1. Pd2Au5In intermetallic (space group Pbam): r²SCAN interband ε2 (3 eV) 9.3, interband ε2 (5 eV) 5.3